Computed values

Within DFT (r2SCAN), the recoil ejection of S from the surface of (110)-oriented molybdenum with 14.3 × 10¹⁴ sulfur atoms/cm² added to its bare surface (kick along the outward normal to the S atom, which has 1 S-Mo bond to the surface and is outermost, 0.84 nm² cell at 0 K) is found to have a pre-recoil S–Mo bond distance between the kicked species and the surface of 2.13 angstrom, a q_Bader of the kicked S (before the kick) of -0.46 e and a mean partial charge from Bader analysis on the molybdenum attached to it before momentum transfer of 1.23 e.